[r2SCAN meta-GGA] Sr2PdPtAl4 (space group Amm2): Im ε_inter at ħω = 3 eV = 8.4, Im ε_inter at ħω = 5 eV = 4.6
[r2SCAN meta-GGA] YFe3Si2 (space group P6/mmm): Im ε_inter at ħω = 0.5 eV = 58, Im ε_inter at ħω = 0.75 eV = 67, Im ε_inter at ħω = 1 eV = 42, Im ε_inter at ħω = 1.25 eV = 30, Im ε_inter at ħω = 1.5 eV = 28, Im ε_inter at ħω = 2 eV = 22
[r2SCAN+rVV10] CsCl-type cerium monotelluride: Im ε_inter at ħω = 0.5 eV = 24, Im ε_inter at ħω = 0.75 eV = 20, Im ε_inter at ħω = 1 eV = 11, Im ε_inter at ħω = 1.25 eV = 9.5, Im ε_inter at ħω = 1.5 eV = 7.1, Im ε_inter at ħω = 2 eV = 4.4
[r2SCAN meta-GGA] tetragonal Mg3Ag7Ga2 (space group I4/mmm): Im ε_inter at ħω = 3 eV = 8.2, Im ε_inter at ħω = 5 eV = 2.8
[r2SCAN meta-GGA] monoclinic Au2ZnBi (space group P2_1/m): Im ε_inter at ħω = 3 eV = 14, Im ε_inter at ħω = 5 eV = 4.8
[r2SCAN meta-GGA] cubic CuZnSn (space group F-43m): Im ε_inter at ħω = 0.5 eV = 34, Im ε_inter at ħω = 0.75 eV = 29, Im ε_inter at ħω = 1 eV = 12, Im ε_inter at ħω = 1.25 eV = 12, Im ε_inter at ħω = 1.5 eV = 10, Im ε_inter at ħω = 2 eV = 13
[r2SCAN meta-GGA] monoclinic Sr3Pd4Sn2 (space group C2/m): Im ε_inter at ħω = 0.5 eV = 50, Im ε_inter at ħω = 0.75 eV = 24, Im ε_inter at ħω = 1 eV = 22, Im ε_inter at ħω = 1.25 eV = 24, Im ε_inter at ħω = 1.5 eV = 17, Im ε_inter at ħω = 2 eV = 9.0
[r2SCAN meta-GGA] orthorhombic Nb12IrAl3 (space group Pmmm): Im ε_inter at ħω = 0.5 eV = 134, Im ε_inter at ħω = 0.75 eV = 69, Im ε_inter at ħω = 1 eV = 54, Im ε_inter at ħω = 1.25 eV = 46, Im ε_inter at ħω = 1.5 eV = 39, Im ε_inter at ħω = 2 eV = 32
[r2SCAN meta-GGA] tetragonal Cu3Sn (space group I4/mmm): Im ε_inter at ħω = 0.5 eV = 56, Im ε_inter at ħω = 0.75 eV = 34, Im ε_inter at ħω = 1 eV = 33, Im ε_inter at ħω = 1.25 eV = 27, Im ε_inter at ħω = 1.5 eV = 15, Im ε_inter at ħω = 2 eV = 11
[r2SCAN meta-GGA] orthorhombic Mg5Pt2Ag (space group Pbam): Im ε_inter at ħω = 3 eV = 5.4, Im ε_inter at ħω = 5 eV = 3.6
[r2SCAN meta-GGA] ScFe2Si2 (space group I4/mmm): Im ε_inter at ħω = 0.5 eV = 47, Im ε_inter at ħω = 0.75 eV = 33, Im ε_inter at ħω = 1 eV = 29, Im ε_inter at ħω = 1.25 eV = 24, Im ε_inter at ħω = 1.5 eV = 20, Im ε_inter at ħω = 2 eV = 16
[r2SCAN meta-GGA] monoclinic Y2AuGe (space group P2_1/m): Im ε_inter at ħω = 3 eV = 8.8, Im ε_inter at ħω = 5 eV = 9.1
[r2SCAN meta-GGA] hexagonal Mg6In2Al (space group P-62m): Im ε_inter at ħω = 3 eV = 7.5, Im ε_inter at ħω = 5 eV = 1.2
[r2SCAN meta-GGA] Ti3RhAl2C (space group Fd-3m): Im ε_inter at ħω = 3 eV = 14, Im ε_inter at ħω = 5 eV = 8.6
[r2SCAN meta-GGA] YCu2Al5 (space group Immm): Im ε_inter at ħω = 0.5 eV = 40, Im ε_inter at ħω = 0.75 eV = 36, Im ε_inter at ħω = 1 eV = 39, Im ε_inter at ħω = 1.25 eV = 38, Im ε_inter at ħω = 1.5 eV = 34, Im ε_inter at ħω = 2 eV = 34
[r2SCAN meta-GGA] rhombohedral Pb4ZrSb3O13 (space group R3m): Im ε_inter at ħω = 3 eV = 0.20, Im ε_inter at ħω = 5 eV = 4.1
[r2SCAN meta-GGA] BaCu2Al5 (space group Immm): Im ε_inter at ħω = 0.5 eV = 33, Im ε_inter at ħω = 0.75 eV = 16, Im ε_inter at ħω = 1 eV = 15, Im ε_inter at ħω = 1.25 eV = 25, Im ε_inter at ħω = 1.5 eV = 26, Im ε_inter at ħω = 2 eV = 35
[r2SCAN meta-GGA] Ti3Zn4 (space group R-3): Im ε_inter at ħω = 0.5 eV = 57, Im ε_inter at ħω = 0.75 eV = 38, Im ε_inter at ħω = 1 eV = 28, Im ε_inter at ħω = 1.25 eV = 28, Im ε_inter at ħω = 1.5 eV = 28, Im ε_inter at ħω = 2 eV = 21
[r2SCAN meta-GGA] Sr3Ag4Al2 (space group C2/m): Im ε_inter at ħω = 3 eV = 4.9, Im ε_inter at ħω = 5 eV = 3.7
[r2SCAN meta-GGA] tetragonal CaSc3Ag4 (space group P4/mmm): Im ε_inter at ħω = 3 eV = 6.1, Im ε_inter at ħω = 5 eV = 5.9
[r2SCAN meta-GGA] Ca2Co2Rh2IrB4 (space group Fmmm): Im ε_inter at ħω = 0.5 eV = 15, Im ε_inter at ħω = 0.75 eV = 25, Im ε_inter at ħω = 1 eV = 25, Im ε_inter at ħω = 1.25 eV = 27, Im ε_inter at ħω = 1.5 eV = 26, Im ε_inter at ħω = 2 eV = 14
[r2SCAN meta-GGA] orthorhombic Sr3Ga4Sn4 (space group Immm): Im ε_inter at ħω = 0.5 eV = 43, Im ε_inter at ħω = 0.75 eV = 25, Im ε_inter at ħω = 1 eV = 22, Im ε_inter at ħω = 1.25 eV = 16, Im ε_inter at ħω = 1.5 eV = 15, Im ε_inter at ħω = 2 eV = 21
[r2SCAN meta-GGA] tetragonal HfTaGa6 (space group P4/mmm): Im ε_inter at ħω = 3 eV = 34, Im ε_inter at ħω = 5 eV = 14
[r2SCAN meta-GGA] orthorhombic MgTi3N4 (space group Cmmm): Im ε_inter at ħω = 0.5 eV = 15, Im ε_inter at ħω = 0.75 eV = 4.5, Im ε_inter at ħω = 1 eV = 5.1, Im ε_inter at ħω = 1.25 eV = 5.0, Im ε_inter at ħω = 1.5 eV = 3.5, Im ε_inter at ħω = 2 eV = 2.6
[r2SCAN meta-GGA] cubic MgTiNiIr (space group F-43m): Im ε_inter at ħω = 3 eV = 17, Im ε_inter at ħω = 5 eV = 8.6
[r2SCAN meta-GGA] tetragonal CaNi4Si6 (space group I-42m): Im ε_inter at ħω = 0.5 eV = 40, Im ε_inter at ħω = 0.75 eV = 48, Im ε_inter at ħω = 1 eV = 34, Im ε_inter at ħω = 1.25 eV = 24, Im ε_inter at ħω = 1.5 eV = 17, Im ε_inter at ħω = 2 eV = 14
[r2SCAN meta-GGA] fcc elemental iron: Im ε_inter at ħω = 0.5 eV = 14, Im ε_inter at ħω = 0.75 eV = 18, Im ε_inter at ħω = 1 eV = 18, Im ε_inter at ħω = 1.25 eV = 20, Im ε_inter at ħω = 1.5 eV = 19, Im ε_inter at ħω = 2 eV = 16
[r2SCAN meta-GGA] Os2Al3 (space group I4/mmm): Im ε_inter at ħω = 0.5 eV = 23, Im ε_inter at ħω = 0.75 eV = 4.6, Im ε_inter at ħω = 1 eV = 2.8, Im ε_inter at ħω = 1.25 eV = 3.8, Im ε_inter at ħω = 1.5 eV = 6.3, Im ε_inter at ħω = 2 eV = 9.9
[r2SCAN meta-GGA] LaAu2Ga2Sn (space group P-3m1): Im ε_inter at ħω = 0.5 eV = 88, Im ε_inter at ħω = 0.75 eV = 62, Im ε_inter at ħω = 1 eV = 48, Im ε_inter at ħω = 1.25 eV = 42, Im ε_inter at ħω = 1.5 eV = 32, Im ε_inter at ħω = 2 eV = 23
[r2SCAN+rVV10] cubic La6Sn2ON (space group Fm-3m): Im ε_inter at ħω = 0.5 eV = 27, Im ε_inter at ħω = 0.75 eV = 21, Im ε_inter at ħω = 1 eV = 13, Im ε_inter at ħω = 1.25 eV = 20, Im ε_inter at ħω = 1.5 eV = 12, Im ε_inter at ħω = 2 eV = 14
[r2SCAN meta-GGA] rhombohedral Sr3Pt7Cu2 (space group R-3m): Im ε_inter at ħω = 3 eV = 11, Im ε_inter at ħω = 5 eV = 5.4
[r2SCAN meta-GGA] orthorhombic Zr2AgN (space group Cmcm): Im ε_inter at ħω = 3 eV = 11, Im ε_inter at ħω = 5 eV = 8.1